r2SCAN+D3(BJ)-ATM run on rhombohedral Sc2AsS(11-20) (No. 166), 5.6 Å thick layer finished: surface energy γ = 1.5 J m-2
HISS run on Rb (I4/mmm), (001) surface, 5.3 Å film (remark: doubtful: it includes the strain energy of another functional's geometry) finished: surface energy γ = 0.1 J m-2